- Ba6RhN2Cl3 (C2/m): r2SCAN+rVV10 theoretical min. direct gap 1.68 eV
- Gd7Ti8O26 (P1, triclinic): r2SCAN+U theoretical min. direct gap 1.32 eV
- Sr2La6Cu7FeO20 (Pm, monoclinic): r2SCAN+U theoretical min. direct gap 0.75 eV
- AgCrS2 (R-3m, rhombohedral): hybrid DFT (HSE06) theoretical min. direct gap 2.52 eV
- C10H11N3O4 (P-1, triclinic): r2SCAN+rVV10 theoretical min. direct gap 3.07 eV
- C17H20F2N4O3S (P1, triclinic): hybrid DFT (HSE06) theoretical min. direct gap 4.32 eV, theoretical fundamental gap including spin–orbit effects 4.22 eV
- C7H14Cl2N6OS2 (P-1, triclinic): hybrid DFT (HSE06) theoretical min. direct gap 3.99 eV, theoretical fundamental gap including spin–orbit effects 3.97 eV
- C5H8N4O3 (P2_1, monoclinic): hybrid DFT (HSE06) theoretical min. direct gap 3.95 eV, theoretical fundamental gap including spin–orbit effects 3.47 eV
- C2H2Cl2N2PbS2 (P2_12_12_1, orthorhombic): hybrid DFT (HSE06) theoretical min. direct gap 3.81 eV, theoretical fundamental gap including spin–orbit effects 3.46 eV, theoretical min. direct gap (incl. SOC) 3.52 eV
- Rb2NaTlCl6 (P2_1/c, monoclinic): hybrid DFT (HSE06) theoretical min. direct gap 3.53 eV, theoretical fundamental gap including spin–orbit effects 3.47 eV, theoretical min. direct gap (incl. SOC) 3.52 eV
- C13H10O4S2 (P2_1/m, monoclinic): r2SCAN+rVV10 theoretical min. direct gap 2.42 eV
- Rb2PoI6 (I4/m, tetragonal): r2SCAN+rVV10 theoretical min. direct gap 2.16 eV, theoretical fundamental gap including spin–orbit effects 1.23 eV
- MnThI6 (P-31m): r2SCAN+U+rVV10 theoretical min. direct gap 2.47 eV, theoretical fundamental gap including spin–orbit effects 2.38 eV
- NaAg2TcF8 (P2/m, monoclinic): hybrid DFT (HSE06) theoretical min. direct gap 0.89 eV
- LiCr2PaO8 (I-4m2, tetragonal): hybrid DFT (HSE06) theoretical min. direct gap 2.36 eV, theoretical fundamental gap including spin–orbit effects 2.28 eV
- CdGaAlS4 (I-4, tetragonal): hybrid DFT (HSE06) theoretical min. direct gap 3.70 eV, theoretical fundamental gap including spin–orbit effects 3.70 eV
- CsCo2PdCl8 (R-3): hybrid DFT (HSE06) theoretical min. direct gap 1.47 eV
- C24H26N4O14 (P-1, triclinic): hybrid DFT (HSE06) theoretical min. direct gap 3.65 eV, theoretical fundamental gap including spin–orbit effects 3.63 eV
- LaNdCu2O2S2 (P4mm, tetragonal): hybrid DFT (HSE06) (remark: 4f levels left out) theoretical min. direct gap 2.87 eV
- Cs2AlP3O10 (P2_1/c, monoclinic): DFT (r2SCAN) theoretical min. direct gap 5.52 eV
- Cs2ZnZrS4 (Fddd, orthorhombic): hybrid DFT (HSE06) theoretical min. direct gap 4.07 eV, theoretical fundamental gap including spin–orbit effects 4.07 eV
- Cs3LaCl6 (C2/c, monoclinic): hybrid DFT (HSE06) theoretical min. direct gap 6.31 eV, theoretical fundamental gap including spin–orbit effects 6.24 eV
- Sr2NdTaO6 (P2_1/c, monoclinic): hybrid DFT (HSE06) (remark: 4f levels left out) theoretical min. direct gap 5.44 eV, theoretical fundamental gap including spin–orbit effects 5.23 eV, theoretical min. direct gap (incl. SOC) 5.34 eV
- La6TeO12 (R-3): hybrid DFT (HSE06) theoretical min. direct gap 4.72 eV, theoretical fundamental gap including spin–orbit effects 4.58 eV, theoretical min. direct gap (incl. SOC) 4.71 eV
- CuFeICl3 (P1, triclinic): hybrid DFT (HSE06) theoretical min. direct gap 2.09 eV, theoretical fundamental gap including spin–orbit effects 1.94 eV
- Ba3Np2O7 (I4/mmm, tetragonal): r2SCAN+U theoretical min. direct gap 2.39 eV, theoretical fundamental gap including spin–orbit effects 2.08 eV
- CsCdNpSe3 (Cmcm, orthorhombic): hybrid DFT (HSE06) theoretical min. direct gap 1.98 eV
- Ca2GeSe4 (Ama2, orthorhombic): hybrid DFT (HSE06) theoretical min. direct gap 2.51 eV, theoretical fundamental gap including spin–orbit effects 2.49 eV
- KCuRe2O8 (P-3, trigonal): hybrid DFT (HSE06) theoretical min. direct gap 2.55 eV, theoretical fundamental gap including spin–orbit effects 2.46 eV, theoretical min. direct gap (incl. SOC) 2.51 eV
- CuGa(SO4)2 (C2/m): DFT (r2SCAN) theoretical min. direct gap 2.33 eV
- Tl2CuCl2F2 (Cmce, orthorhombic): hybrid DFT (HSE06) theoretical min. direct gap 2.62 eV, theoretical fundamental gap including spin–orbit effects 2.57 eV
- Ag5Au3S4 (P1): hybrid DFT (HSE06) theoretical min. direct gap 1.71 eV, theoretical fundamental gap including spin–orbit effects 1.35 eV, theoretical min. direct gap (incl. SOC) 1.64 eV